DFT results

When BeCd4Se2Te3 (Cm) (-2% uniaxial strain along [001]) is calculated with PET-OMAD-S+D3(BJ) (machine-learned potential), the energy relative to the unstrained cell is 1.032 meV/atom and the uniaxial stress, positive in tension is -0.560 GPa. We ran PET-OMat-S+D3(BJ) (machine-learned potential) on Al1 As2 Ga2 Sb1 (P3m1, #156) (-2% [11-20] uniaxial strain) and found that its energy relative to the unstrained cell is 2.928 meV/atom and its uniaxial stress, positive in tension is -1.855 GPa.